Calculated properties

Formula; Symmetry; Functional; Result
orthorhombic Sn4CuNi4Ti3Sc2Sb; Imm2; r2SCAN; E_f -0.63 eV/atom
rhombohedral AlGaAsP; R3m; ensemble Monte Carlo (on r2SCAN's valleys corrected by HSE06); "relative decrease in electron velocity between the peak-velocity field and twice that field 6 %; maximum of the electron velocity–field curve 1.07 10⁷ cm/s; E-field to attain 90% of max. electron velocity 41 kV/cm; longitudinal electron mobility (∥ E, Monte Carlo) 560 cm² V⁻¹ s⁻¹; electron ⟨E⟩ at 100 kV/cm 0.244 eV; electron v_avg from x = 0 to 50 nm under an applied field of 100 kV/cm 1.30 10⁷ cm/s"